Calculated properties

| Crystal | Space group | Case | Method | Remark | Bulk modulus K [GPa] |
|---|---|---|---|---|---|
| ordered Hf0.75Ti0.25Se2 | R-3m | cell parameters taken from Hf3TiS8 | r2SCAN+D3(BJ) | - | 70 |
| Ta12CoRh3 | Fm-3 | - | PET-OMat-S (machine-learned potential) | - | 205 |
| V2FeGa | Ama2 | - | MACE-MPA-0 (machine-learned potential) | - | 139 |
| C16H10CdN4O2 | P-1 | - | rVV10 | - | 19 |
| TiRhCoPb | F-43m | - | r²SCAN | not the ground state | 163 |
| In5P2As2Sb | C2 | - | r²SCAN | - | 58 |
| CdHg3Zn4Te8 | P3m1 | - | SevenNet-0 (machine-learned potential) | - | 36 |
| YPt3Ge | P4mm | - | r²SCAN | - | 132 |